Computed values

1. NiAs-type PtSb: PBE DOS near EF (about ±0.2 eV) 0.493 states/eV per atom, Fermi velocity averaged over the Fermi surface 7.540 10⁵ m/s
2. CdCl2, 2D sheet: HSE06 valence band maximum below the vacuum level 8.97 eV